First-principles data

Q: What does rev-vdW-DF2 give for the reaction CF3CO* → CCF3* + O* on Ir(111) precovered with 5.8 O per nm² (1.03 nm² cell) (remark: the barrier may be too high, as the path starts above the reactants' lowest state)?
A: The O-C bond length in the transition state (breaking bond) is 1.86 Å, the imaginary frequency of the transition state (magnitude, rigid slab) is 485 cm-1, the q_Bader(ads) at the TS is -0.87 e and the zero-point vibrational energy correction to the forward reaction barrier is -0.07 eV.

Task: estimate the rev-vdW-DF2//r²SCAN+rVV10 result for the reaction Y* + 3 HCl(g) + 2 THF(g) → Y vacancy holding 3 H + YCl3(THF)2(g) at a top Y atom (originally bonded to 5 O) on clean bixbyite Y2O3(111) (1.94 nm^2 surface supercell) (remark: not checked against measurements).
Answer: energy change of the overall reaction per etched atom -2.70 eV

Q: What does HISS give for a Cr-on-Ti substitution (CrTi) in rutile TiO2 (spin magnetic moments of 2 and 3 μB in charge states 0 and -1, respectively) (remark: depends on the cell's size; the host also self-traps holes; such values missed their lab check)?
A: The E_em^vert (h⁺ capture, initial q = -1) is 0.07 eV and the Franck-Condon photoionization energy for hole release from charge 0 is 2.36 eV.

Q: What does transition-state theory on RPBE//r²SCAN+rVV10 give for the reaction H2S → SH* + H* (dissociative adsorption) on clean (001) facet of monoclinic WO3 (periodic surface cell, 1.08 nm²) (remark: r2SCAN+rVV10 missed its lab check on barriers)?
A: The log10 of the reaction rate per free site in s⁻¹ from the gas at 1 Torr and 100 °C is -12.5, the log10 of the reaction rate per free site in s⁻¹ from the gas at 1 Torr and 200 °C is -9.6, the log10 of the reaction rate per free site in s⁻¹ from the gas at 1 Torr and 300 °C is -7.7 and the log10 of the reaction rate per free site in s⁻¹ from the gas at 1 Torr and 400 °C is -6.3.

Q: What does r2SCAN give for O-vacancy defect near the interface of an amorphous La2O3 film on amorphous HfO2 (within a-HfO2, 4.1 Å beyond interface 2, first shell of 3 Hf) (remark: one site in one model; the glass itself may hold the carrier; the same calculation in HSE06 missed its lab check)?
A: The E_t − E_v (0/-2), a-La2O3 is 3.48 eV.

Task: estimate the RPBE ΔSCF on r²SCAN+rVV10 geometries result for an N atom (bonded to 2 C and Ta, and to Ru of the surface; one of 2 alike) of intact adsorbed Ta(NMe2)5 on bare (110) face of RuAl (adsorption density 1.00 nm⁻²) (remark: not checked against measurements; at best metastable, as a reacted form is lower).
Answer: core-level N 1s binding-energy shift (relative to N bonded to 2 C and Ta in gaseous Ta(NMe2)5, a mean over 5 such atoms, after adding the adsorbate-free surface's work function) 0.29 eV

Q: What does r²SCAN on r²SCAN+rVV10 geometries give for the reaction In-O + HBr → In-Br + H-O of one molecule with one In-O bond in In2O3 (amorphous) (search over bonds of this kind, lowest result) (remark: the same calculation in r2SCAN+rVV10 missed its lab check on reaction energies; a learned potential made the glass; the search is unsure in glasses with a metal; the attacked bond doesn't fully break)?
A: The ΔE_rxn (vs. free molecule + empty glass, negative = favourable) is 0.07 eV.

Task: estimate the ωB97X-D3(BJ) result for the homogeneous gas-phase protolytic reaction between SiF2(NH2)2 and NH3 producing SiF(NH2)3 and HF.
Answer: length of the newly formed Si–N bond in the first product 1.71 Å, Mayer bond order of the first product's new silicon–nitrogen bond 1.20, partial atomic charge (Hirshfeld) on Si in product 1 0.50 e, r(H–F) for the bond formed in the second product 0.93 Å and Mayer bond order of the second product's new hydrogen–fluorine bond 0.97